[LAK on r2SCAN geometries] amorphous indium gallium zinc oxide with an atomic ratio of In:Ga:Zn = 1:1:2, Zn atom (neighbours O at 1.91, 1.98 and 2.05 Å; nearest metal In at 3.00 Å; 2.16 Å from the defect) at an O vacancy holding one H (charge 0; as H on metal; the missing O was bonded to 1 In and 2 Zn; nearest metals In at 1.6 Å, Zn at 2.2 Å, Zn at 2.4 Å, Zn at 3.1 Å and Ga at 3.4 Å) (remark: not checked against measurements; a learned potential made the glass; it may ionize in a larger cell; the isotropic part lacks core polarization; this form is never the stable one in HSE06): isotropic ⁶⁷Zn hyperfine coupling = 83.0 MHz, principal ⁶⁷Zn hyperfine value (smallest in size) = 76.0 MHz, principal ⁶⁷Zn hyperfine value (middle in size) = 79.0 MHz, principal ⁶⁷Zn hyperfine value (largest in size) = 94.0 MHz
[DFT (PBEsol)] non-polar Pbcn-phase Hf₀.₅Zr₀.₅O₂:Sn (6.25% cation-site substitution) with uncompensated vacancies on 1.56% of the O sites, fully relaxed, single Hf₁₅Zr₁₅Sn₂O₆₃ SQS (remark: not checked against measurements): shortest edge of the pseudocubic cell = 4.946 Å, middle edge of the pseudocubic cell = 5.195 Å, longest edge of the pseudocubic cell = 5.682 Å
[ωB97M-V/SMD//B3LYP-D4 with no outer waters] aqueous [Zn(HO2)3(H2O)2]⁻, trigonal bipyramidal, singlet, ligand bound by 3 O, protonated at O ×3; ligand, in any protonation state: peroxide: Wiberg bond order from Zn to the ligand's O = 0.18, Wiberg bond order from Zn to water = 0.08
[r2SCAN+rVV10] AlEt3 adsorbed on bare amorphous InGaZnO4, coverage 0.86 per nm², reacted: split into AlC4H10 (on O) and C2H5 (on Ga), 1 Al-C bond opened (remark: not checked against measurements; one small patch, and a learned potential made the glass; counts from the monomer, though the vapour can be largely dimers; other products may be lower): reactive adsorption energy from the gas (negative if exothermic) = -4.35 eV
[r2SCAN+rVV10 on rescaled r2SCAN geometries] tetragonal NbAl₃ (I4/mmm), O bound to the Nb vacancy, O in 4-fold Al coordination (remark: not checked against measurements): binding energy of interstitial O to the vacancy (positive if they attract, without zero-point energy) = 1.97 eV, binding energy of interstitial O to the vacancy (positive if they attract, with zero-point energy from r2SCAN) = 1.97 eV
[optB88-vdW//r2SCAN+rVV10] bare W(110), reaction [C2H3O2]* + Hf(NEtMe)4 → NEtMe* + [C2H3O2]Hf(NEtMe)3* (Hf(NEtMe)4 = tetrakis(ethylmethylamido)hafnium) at a full inhibitor layer of acetic acid (bound by AcOH → C2H3O2* + ½ H2; 7.4 per nm²), less one molecule per cell,, 1.48 nm² cell (remark: not checked against measurements; from a constrained structure, not a true saddle): transition-state energy (relative to the separated reactants) = 3.70 eV, activation barrier (from the adsorbed state) = 4.49 eV
[ωB97M-V//ωB97X-D3(BJ)] gas-phase fragmentation of precursor ion Pt(CO)₃(NH₃)⁺ to product ion Pt(CO)₃⁺ and neutral NH₃ (remark: not checked against measurements): dissociation energy at 0 K = 1.20 eV
[RPBE] orthorhombic TiSi₂ (Fddd), C54 structure, axes b < a < c, in compression along [010], other stresses relaxed (remark: past the first instability in r2SCAN): true compressive stress (at 14% compressive strain) = 49.6 GPa, true compressive stress (at 14.6% compressive strain) = 50.3 GPa, true compressive stress (at 15% compressive strain) = 50.3 GPa, true compressive stress (at 15.3% compressive strain) = 49.9 GPa, true compressive stress (at 15.6% compressive strain) = 49.5 GPa, true compressive stress (at 16% compressive strain) = 48.1 GPa